Calculated properties

PBE+D3(BJ) predicts that Mo1 S1 Se7 W3 (space group P3m1, trigonal) has a cell parameter a of 3.263 Å, a lattice constant c of 25.39 Å, a calculated density of 8.739 g/cm^3 and a ⟨d_NN⟩ of 2.513 Å. GGA-PBE gives Pb2 S3 Se3 Sn4 (space group Pm, monoclinic) (-1.5% [001] uniaxial strain) a cell parameter a of 7.384 Å, a unit-cell edge length b of 4.255 Å, a lattice constant c of 10.35 Å, a calculated density of 6.242 g/cm^3, a ⟨d_NN⟩ of 2.894 Å and a smallest first-neighbour distance of sulfur of 2.834 Å. r²SCAN gives Br1 I2 Pb1 Rb1 (space group Pmmm, orthorhombic) (external pressure of 1.5 GPa) a cell parameter a of 4.363 Å, a unit-cell edge length b of 5.714 Å, a lattice constant c of 8.340 Å, a calculated density of 5.002 g/cm^3, a ⟨d_NN⟩ of 3.230 Å and a smallest first-neighbour distance of lead of 2.857 Å. LDA predicts that HfTiNbN3 (space group P3m1) has a cell parameter a of 3.072 Å, a lattice constant c of 7.501 Å, a calculated density of 9.786 g/cm^3 and a ⟨d_NN⟩ of 2.151 Å. GGA-PBE predicts that Bi1 Cu1 F4 (space group Cmmm, orthorhombic) (remark: doubtful) has a cell parameter a of 6.849 Å, a lattice constant c of 3.861 Å and a ⟨d_NN⟩ of 2.134 Å. GGA-PBEsol gives Cd1 Hg1 S2 (space group P3m1, trigonal) (-2% [0001] uniaxial strain) a cell parameter a of 4.177 Å, a lattice constant c of 6.615 Å, a calculated density of 6.265 g/cm^3, a ⟨d_NN⟩ of 2.529 Å, a smallest first-neighbour distance of mercury of 2.538 Å and a distance from mercury to the furthest atom in its first coordination sphere of 2.549 Å. GGA-PBE predicts that YNi2Ga (space group Pnma) has a cell parameter a of 7.164 Å, a unit-cell edge length b of 6.534 Å and a lattice constant c of 5.526 Å. GGA-PBEsol predicts that Cd1 Hg1 Te2 (space group R3m, rhombohedral) has a cell parameter a of 4.594 Å, a lattice constant c of 22.45 Å, a calculated density of 6.898 g/cm^3 and a ⟨d_NN⟩ of 2.808 Å. GGA-PBEsol predicts that Ge4 Mo1 V1 (space group P2_1/m, monoclinic) has a cell parameter a of 6.304 Å, a unit-cell edge length b of 3.396 Å, a lattice constant c of 8.534 Å, a calculated density of 7.951 g/cm^3, a ⟨d_NN⟩ of 2.557 Å and an angle between the a and c axes of the conventional cell of 90.06 °. GGA-PBEsol predicts that C2 Nb1 Ta1 (space group R-3m, rhombohedral) (+0.75% [0001] uniaxial strain) has a cell parameter a of 3.136 Å, a lattice constant c of 15.53 Å, a calculated density of 11.22 g/cm^3, a ⟨d_NN⟩ of 2.220 Å, a smallest first-neighbour distance of niobium of 2.236 Å and a distance from niobium to the furthest atom in its first coordination sphere of 2.236 Å. r²SCAN gives As1 Ga2 N1 (space group Cm, monoclinic) (biaxially strained by +0.5% in the (001) plane) a cell parameter a of 13.46 Å, a unit-cell edge length b of 3.608 Å, a lattice constant c of 8.550 Å, a calculated density of 5.696 g/cm^3, a ⟨d_NN⟩ of 2.124 Å and a smallest first-neighbour distance of gallium of 1.938 Å. GGA-PBE gives Ge1 Ni8 Si7 (space group Pm, monoclinic) a cell parameter a of 5.233 Å, a unit-cell edge length b of 3.356 Å, a lattice constant c of 11.30 Å, a calculated density of 6.180 g/cm^3, a ⟨d_NN⟩ of 2.296 Å and an angle between the a and c axes of the conventional cell of 90.04 °.